optB86b-vdW predicts that ordered SnS$_{0.25}$Se$_{0.5}$Te$_{0.25}$ (Pmm2, #25) has a ΔH$_f$ of -0.44 eV/atom.
PET-OMAD-S (machine-learned potential) gives HMo$_2$ (C2/m, #12) a ΔH$_f$ of 0.04 eV/atom.
PET-OMat-S (machine-learned potential) predicts that C$_3$Mo$_3$NbTa$_2$ (P3m1, #156) has a ΔH$_f$ of -0.38 eV/atom.
PBEsol gives Br$_4$InNa (I-4, #82) a ΔH$_f$ of -1.17 eV/atom.